Calculated properties

The etch step (*O)3Si(OH) + HCl(g) → (*O)3SiCl + H2O(g) (HCl replacing OH) on α-quartz SiO2(10-10) with 7.6 vicinal silanols per nm² (1.31 nm² supercell) was studied in r²SCAN+rVV10, where its Si-Cl distance at the transition state (a bond that the reaction forms) equals 2.21 Å, its O-H distance at the transition state (a bond that the reaction forms) equals 0.98 Å, its scissile Cl–H bond length in the transition structure equals 2.14 angstrom and its scissile Si–O bond length in the transition structure equals 2.11 angstrom.
the reaction Zn(Me-amd)* → Zn* + Me-amd* on Ir(111) (Me-amd: N,N'-dimethylacetamidinate) was studied in RPBE//rev-vdW-DF2 (remark: this method puts whole depositions too far uphill), where its reaction energy at infinite separation of the adsorbed species equals -0.46 eV.
Within rev-vdW-DF2, Si2Cl6 on Ni/Si-terminated NiSi(111) is found to have a d_max(Cl-Si) within the adsorbate of 2.06 angstrom and a Si–Si bond length in the adsorbate of 2.37 angstrom.
Within r²SCAN+rVV10, the etch step (*Si)2SiF2 + HF(g) → (*Si)SiF3 + *SiH (HF breaking the Si-Si back bond; once the site has reacted with 1 HF) on H-terminated Si(111) with one H per top-layer Si atom (surface unit cell of 1.15 nm²) (remark: this method missed its lab check on barriers) is found to have a reaction barrier with respect to the adsorbed reactant of 1.18 eV, a transition state energy with respect to the separated reactants of 0.90 eV and a reverse activation energy of 2.14 eV.